Computed values

crystal; system; method; remark; result
CH₂CCC* on ScSi(010) (Sc/Si termination, cell with c < a < b); -; RPBE//rev-vdW-DF2; the same calculation in rev-vdW-DF2 missed its lab check; formation energy (against CH4(g) and H2(g)) 6.59 eV
interstitial O in amorphous InGaZnO₄ (cooling rate of 270 × 10¹² K/s); peroxo site (q = 0 geometry), O(1)–Zn 1.91/1.98 Å, O(2)–Ga 1.91 Å, O(2)–Zn 2.16 Å, E_F = E_CBM, vs. ½O₂; HSE; "a learned potential made the glass; not checked against measurements, and a related check on crystals missed; a single hole may be bound too weakly; one site in one model"; formation energy (charge -1) -0.02 eV